Crystal; Space group; Case; Method; Remark; Result
conversion of [TiOF3(OH)]²⁻ and HF to [TiOF4]²⁻ and H2O in the aqueous phase; -; -; ωB97M-V/SMD//B3LYP-D4 with 12 explicit outer waters; not checked against measurements, and ωB97M-V/SMD's mean absolute error on binding constants is 1.8 log units; "log K at 25 °C 6.0; standard reaction Gibbs energy at 25 °C -34.5 kJ/mol"
single Ni atom on Se-deficient freestanding monolayer 1T-HfSe2, one Se atom removed from the top surface; -; -; r2SCAN+rVV10; not checked against measurements; "energy barrier for penetration through the sheet from above, measured from the landing site 1.28 eV; activation energy for passing through the sheet from below, starting from the landing site 1.24 eV"
ZnO; P6_3mc, #186; Na replacing Zn at the I_1 fault, (0001) plane,, in the q = -1 charge state; r2SCAN meta-GGA; not checked against measurements; "dopant segregation energy at the site closest to the fault plane, taken from the side of the polar fault with the lower dopant energy, negative values meaning segregation is favored 0.045 eV; dopant segregation energy at the most favorable site near the fault, taken from the side of the polar fault with the lower dopant energy, negative values meaning segregation is favored 0.000 eV"
La-doped tetragonal (P42/nmc) Hf0.5Zr0.5O2 with La on 6.25% of cation sites and compensating vacancies on 1.56% of O sites; -; -2% biaxial strain relative to the polar phase's (001) plane, lowest-energy orientation for this phase, one Hf15Zr15La2O63 SQS cell; DFT (PBEsol); the same calculation in r2SCAN+rVV10 missed its lab check; "direction-averaged clamped-strain static permittivity 47.6; static relative permittivity perpendicular to the film plane, strain held fixed, 4-fold axis lying in the plane 57.1; ε_min^S (static, smallest principal value) 22.5; ε_2^S (static, ε_1^S ≤ ε_2^S ≤ ε_3^S, principal values) 54.9; largest principal static dielectric constant at fixed strain 65.3"